Simulation summary

According to r2SCAN ΔSCF on r2SCAN+rVV10 geometries, an O atom (in C2H7NOZr; bonded to H and Zr) of the adsorbed product of the step (O)2Zr(NMe2)2* + H2O → (O)2Zr(NMe2)(OH)* + HNMe2 (earlier: Zr(NMe2)4 binds at O-H and loses NMe2 as HNMe2, then the grafted group loses NMe2 as HNMe2 to another O-H) on hydroxylated (-111) surface of monoclinic ZrO2 with 4.5 bridging OH groups per nm² (θ = 0.75 nm⁻²) (remark: its lab check passed, but had no case like this; the product may have lower forms) has an O 1s BE (vs. E_vac of the adsorbate-free surface, one-point calibration to experiment) of 536.09 eV, an O 1s binding energy shift relative to the substrate peak of 1.43 eV, an O 1s CLS in the initial-state approximation, relative to the substrate peak of 0.00 eV and a relaxation contribution to the O 1s chemical shift with respect to the substrate peak of 1.43 eV.
According to PBEsol ΔSCF on r2SCAN+rVV10 geometries, a surface O atom (bonded to Si, and to Hf of the adsorbate; 0.4 Å below the adsorbate-free surface's top heavy atom) beside the adsorbed product of the step O-HfCl3* + MeNH2 → O-HfCl2(NHMe)* + HCl (earlier: HfCl4 binds at O-H and loses Cl as HCl) on (101) face of alpha-cristobalite SiO2 carrying 4.9 hydroxyls per square nanometre as single silanols (θ = 0.61 nm⁻²) (remark: its lab check passed, but had no case like this; the product may have lower forms) has an O 1s BE (vs. E_vac of the adsorbate-free surface, one-point calibration to experiment) of 537.12 eV and an O 1s binding energy shift relative to the substrate peak of -0.82 eV.
At the PBEsol ΔSCF on r2SCAN+rVV10 geometries level, an O atom (bonded to H and C, and to Hf of the surface) of intact adsorbed acetic acid on pristine monoclinic HfO2(-111) (θ = 0.76 nm⁻²) (remark: its lab check passed, but had no case like this; at best metastable, as a reacted form is lower) shows an O 1s BE (vs. E_vac of the adsorbate-free surface, one-point calibration to experiment) of 538.11 eV and an O 1s binding energy shift relative to the substrate peak of 2.46 eV.
According to r2SCAN ΔSCF on r2SCAN+rVV10 geometries, an O atom (in C2CoNO3; bonded to C; one of 2 alike) of reacted Co(CO)3(NO) (split into C2CoNO3 (on Rh) and CO (on Rh)) on adsorbate-free Rh (111) facet (θ = 1.01 nm⁻²) (remark: its lab check passed, but had no case like this; other products may be lower) has a BE(O 1s) relative to the Fermi edge with single-line experimental calibration of 531.12 eV.
At the r2SCAN ΔSCF on r2SCAN+rVV10 geometries level, a surface O atom (bonded to 3 Ir, and to Ti of the adsorbate; 0.1 Å above the adsorbate-free surface's top heavy atom) beside intact adsorbed TiCl4 on p(2×2)-O/Ir(111) (0.25 ML, fcc hollow) (θ = 0.98 nm⁻²) (remark: its lab check passed, but had no case like this) shows a BE(O 1s) relative to the Fermi edge with single-line experimental calibration of 530.49 eV.
At the PBEsol ΔSCF on r2SCAN+rVV10 geometries level, a surface O atom (bonded to 3 Al; accepting an H bond from O; 2.9 Å below the adsorbate-free surface's top heavy atom) beside intact adsorbed SiF2 on amorphous Al2O3 with a surface OH density of 7.2 nm⁻² (θ = 0.90 nm⁻²) (remark: its lab check passed, but had no case like this; one small patch, and a learned potential made the glass; the surface is metastable, as it has a lower form; a bond of the surface opens) shows an O 1s BE (vs. E_vac of the adsorbate-free surface, one-point calibration to experiment) of 536.06 eV and an O 1s binding energy shift relative to the substrate peak of 0.01 eV.
At the PBEsol ΔSCF on r2SCAN+rVV10 geometries level, an O atom (bonded to C) of intact adsorbed CO on Mo(110), with half a layer of O in threefold hollows (2×1) (coverage 0.89 per nm²) shows a BE(O 1s) relative to the Fermi edge with single-line experimental calibration of 531.42 eV.
At the r2SCAN ΔSCF on r2SCAN+rVV10 geometries level, an O atom (bonded to C, and to Si of the surface) of intact adsorbed acetic acid on clean (0001) surface of β-Si3N4 (θ = 0.67 nm⁻²) (remark: its lab check passed, but had no case like this; the surface is metastable, as it has a lower form; at best metastable, as a reacted form is lower) shows an O 1s BE (vs. E_vac of the adsorbate-free surface, one-point calibration to experiment) of 537.36 eV.
According to PBEsol ΔSCF on r2SCAN+rVV10 geometries, a surface O atom (bonded to 3 W; level with the surface's top heavy atom; one of 8 alike) of p(2×1)-O/W(110) (0.5 ML, threefold hollow) (remark: its lab check passed, but had no case like this) has a BE(O 1s) relative to the Fermi edge with single-line experimental calibration of 530.75 eV.
According to r2SCAN ΔSCF on r2SCAN+rVV10 geometries, a surface O atom (bonded to H and 3 Ti; donating an H bond to N; level with the adsorbate-free surface's top heavy atom) beside reacted N2O (split into N2 (with no bond to the surface) and O (on Ti)) on TiN(111), with a full layer of O in the places of the next N, and H on one O in three (coverage 1.08 per nm²) (remark: its lab check passed, but had no case like this; an idealized termination; other products may be lower) has a BE(O 1s) relative to the Fermi edge with single-line experimental calibration of 532.49 eV.
At the PBEsol ΔSCF on r2SCAN+rVV10 geometries level, an O atom (bonded to Ru, and to In of the surface) of intact adsorbed RuO4 on bare a-InGaZnO4 (θ = 0.86 nm⁻²) (remark: its lab check passed, but had no case like this; one small patch, and a learned potential made the glass; less sure, as electrons probably drifted into a level that the hole pulls down) shows an O 1s BE (vs. E_vac of the adsorbate-free surface, one-point calibration to experiment) of 536.39 eV and an O 1s binding energy shift relative to the substrate peak of 0.30 eV.
According to PBEsol ΔSCF on r2SCAN+rVV10 geometries, an O atom (bonded to C, and to Al of the surface) of intact adsorbed acetic acid on bare AlN(10-10) surface (θ = 1.08 nm⁻²) (remark: its lab check passed, but had no case like this; at best metastable, as a reacted form is lower) has an O 1s BE (vs. E_vac of the adsorbate-free surface, one-point calibration to experiment) of 535.40 eV.